First-principles data

When the Sc_Si–V_Si complex in 4H-carborundum (No. 186) (first defect on the hexagonal (h) and second on the cubic (k) Si site, net magnetic moment 3 μB when the charge is -2 and 2 μB when it is -3) is calculated with HISS (remark: the same atoms are lower as another defect; the spin is unsure; the pair isn't bound at some charges; from an extrapolated curve; such barriers missed their lab check, and real ones can be far lower), the classical barrier for electron capture at charge state -2 (configuration-coordinate diagram) is 0.03 eV.

When CoFe (equiatomic cobalt-iron) (No. 221) (under (110)[001] shear, all other stress components relaxed) is calculated with PBEsol (remark: not checked against measurements; in PBEsol an instability sets in before the peak), the shear strain (engineering) at peak stress is 24.5 %.